PuGe3 (Pm-3m); mBEEF (remark: not the ground state; doubtful: it includes the strain energy of another functional's geometry); energy of formation -0.4 eV per atom